Task: estimate the DFT-LDA result for TaNb5Cd3Ag (Amm2, #38) (remark: doubtful: it includes the strain energy of another functional's geometry).
Answer: Ta6Cd3Ag–Nb6Cd3Ag mixing energy (Amm2 endmembers as reference) -4.375 meV per atom